Computed values

Formula	Case	Theory	Remark	Shortest N_ads–W_surf bond distance [Å]
SiH(NMe2)3 adsorbed on bare W(110)	coverage 0.88 per nm², intact	vdW-DF2	at best metastable, as a reacted form is lower in r2SCAN+rVV10	2.42